DFT results

Formula; Symmetry; Case; measured; Method; Remark; Result
Ga2PSb; P3m1; P3m1 order with 38% unlike pairs; -; DFT (PBEsol); -; ΔH_f -0.17 eV per atom
orthorhombic Sn3Se2Te; Cmc2_1; -; -; CAM-B3LYP; doubtful; calculated smallest direct gap 2.979 eV
hexagonal Os6BSi2; P-62m; -; -; DFT (PBEsol); -; calculated E_g 0.00 eV
monoclinic Co2Hf3Ge4; C2/m; -; -; PET-OMat-S (machine-learned potential); without LO-TO splitting; ω_max(Γ) 306 cm-1
cubic Cs2LiAlH6; Fm-3m; -; -; HSE06 hybrid DFT; -; calculated E_g 3.12 eV
monoclinic Ta2Ru2SiGe; Pm; -; -; r2SCAN meta-GGA; doubtful: the result may have an error that comes from the set-up or the analysis; average distance from the Ru site to its first coordination shell 2.758 Å
hexagonal Hf6Bi2P; P-62m; -; -; revTPSS; -; atomic volume 20.8 Å^3/atom
monoclinic ordered Sn0.25Si0.75Te2; C2; -; -; N12; -; harmonic mean of the directional hole effective masses 0.441 m_e
cubic Pd3PtCu4; Im-3m; -; -; r2SCAN+SOC; -; density of electronic states g(E) within roughly 0.4 eV on either side of the Fermi level 0.991 states/eV per atom
trigonal ordered Hf0.75Ti0.25P; P3m1; -; -; BEEF-vdW; doubtful: it includes the strain energy of another functional's geometry; ΔH_f -1.24 eV per atom
monoclinic C18H8N4O2; P2_1/c; -; -; r2SCAN+D3(BJ); -; calculated smallest direct gap 1.592 eV
Ta2TiSiC4; P3m1; +2% biaxial strain in the (10-10) plane, other dimensions held; -; N12; -; "density of electronic states g(E) within roughly 0.2 eV on either side of the Fermi level 0.502 states/eV per atom; E(ε) − E(0) 13.39 meV atom⁻¹; mean in-plane stress σ_∥ (positive = tensile) 8.536 GPa"
orthorhombic PdSiS; Pca2_1; -; -; r2SCAN meta-GGA; -; "Voigt–Reuss–Hill shear modulus 67.73 GPa; VRH Young's modulus 172.2 GPa; ν_H 0.272; longitudinal sound speed in the polycrystalline material 6.207 km/s; isotropic aggregate V_S 3.476 km/s"
Ta2AlC MAX phase; -; under 5 GPa; Ta2AlC (211 MAX phase, P63/mmc) at ambient pressure: band gap 0 eV (a metal, no gap); HSE06 hybrid DFT; -; calculated E_g 0.00 eV
tetragonal Gd2Ag2In; P4/mbm; same cell size and shape as Gd2Ni2In; -; HSE06 hybrid DFT; -; "density of electronic states g(E) within roughly 0.2 eV on either side of the Fermi level 0.439 states/eV per atom; spin polarization near the Fermi level -8.87 %; largest local magnetic moment (spin contribution) 7.196 μB"
In4AlNSb4; R3m; -; -; PET-OMAD-S (machine-learned potential); -; lowest zone-center optical phonon frequency (negative if imaginary) 24.79 cm-1